DFT results

RuNi3Pt2 (Amm2); r2SCAN; Pt–neighbour distance averaged over the 12 closest atoms 2.643 angstrom
CrRu<sub>2</sub>Pt<sub>3</sub> (Amm2); r2SCAN; Pt–neighbour distance averaged over the 12 closest atoms 2.716 angstrom
Fe2Pd3Pt3 (Fmmm); PBEsol (remark: not the ground state); Pt–neighbour distance averaged over the 12 closest atoms 2.715 angstrom
Pd<sub>4</sub>PtAg<sub>3</sub> (Pm); r2SCAN; Pt–neighbour distance averaged over the 12 closest atoms 2.803 angstrom; Pd–neighbour distance averaged over the 12 closest atoms 2.809 angstrom
Ni<sub>3</sub>PtAg<sub>5</sub> (Imm2); r2SCAN; Pt–neighbour distance averaged over the 12 closest atoms 2.742 angstrom
NiPt<sub>3</sub>Ag<sub>5</sub> (Imm2); r2SCAN; Pt–neighbour distance averaged over the 12 closest atoms 2.795 angstrom
Pd<sub>5</sub>Pt<sub>3</sub>Si (Imm2); r2SCAN; Pt–neighbour distance averaged over the 12 closest atoms 2.751 angstrom
W<sub>2</sub>Pd<sub>3</sub>Pt<sub>3</sub> (C222); r2SCAN; Pt–neighbour distance averaged over the 12 closest atoms 2.773 angstrom
FeNi<sub>5</sub>Pt (Imm2); PBEsol; Pt–neighbour distance averaged over the 12 closest atoms 2.583 angstrom
Co<sub>2</sub>Pd<sub>2</sub>PtMn<sub>4</sub> (C2/m); PBEsol; Pt–neighbour distance averaged over the 12 closest atoms 2.670 angstrom
FePtAu<sub>4</sub> (C2/m); r2SCAN; Pt–neighbour distance averaged over the 12 closest atoms 2.829 angstrom; Au–neighbour distance averaged over the 12 closest atoms 2.875 angstrom
Pd<sub>4</sub>Ni<sub>2</sub>Pt<sub>3</sub> (Fmm2); PBEsol; Pt–neighbour distance averaged over the 12 closest atoms 2.700 angstrom
Ru2Cu3Pt5Al4 (Amm2); r2SCAN; Pt–neighbour distance averaged over the 12 closest atoms 2.697 angstrom
Mo<sub>2</sub>IrPt<sub>5</sub> (Amm2); r2SCAN; Pt–neighbour distance averaged over the 12 closest atoms 2.782 angstrom
PdRh4Pt3Ag4 (Cm); r2SCAN; Pt–neighbour distance averaged over the 12 closest atoms 2.771 angstrom; Pd–neighbour distance averaged over the 12 closest atoms 2.771 angstrom
Ir<sub>4</sub>Co<sub>6</sub>NiPtAl<sub>4</sub> (Fmmm); PBEsol; Pt–neighbour distance averaged over the 12 closest atoms 2.636 angstrom